Simulation summary

SevenNet-0 (machine-learned potential) run on Fe2NiGa inverse Heusler alloy, neutral Ga-on-Fe antisite defect (next to 4 Fe and 4 Ni), 32-atom cell, chemical potentials of the pure elements finished: formation energy = 0.08 eV